With r2SCAN+rVV10 with HSE06 band edges, we obtain for La2O3(0001) (P-3m1) on a Sm2O2Te(101) (I4/mmm) substrate, coincidence cell 2 (remark: 4f levels left out) a valence-band edge of La2O3 above that of Sm2O2Te of -2.51 eV and a conduction-band edge of La2O3 above that of Sm2O2Te of 0.741 eV.

Calculations on the interface of Si0.09375Ge0.90625 with MgS0.5Se0.5, coherently strained to (110)-oriented GaAs with HSE06 + SOC yield a valence-band edge of Si0.09375Ge0.90625 above that of MgS0.5Se0.5 of 2.70 eV, a calculated energy gap of Si0.09375Ge0.90625 of 0.745 eV and a calculated energy gap of MgS0.5Se0.5 of 3.84 eV.